compound & space group & functional & CIELAB lightness L* & CIELAB a* & b* (CIELAB color) & chroma C* \\
\hline
BiInO$_2$ (bismuth indium oxide) & P6$_3$/mmc, no. 194 & r2SCAN & 66 & 19 & -14 & 24 \\
Sr-Ru-Al compound SrRu$_2$Al$_{10}$ & Cmcm, no. 63 & r2SCAN & 81 & -1 & -1 & 1 \\
Ba-Pt-Cu compound BaPtCu & P$\bar{6}$m2, no. 187 & r2SCAN & 71 & -2 & -2 & 3 \\
Tb-Os-Ga compound TbOsGa$_3$ & Pm$\bar{3}$m, no. 221 & r2SCAN & 76 & 0.00 & -2 & 2 \\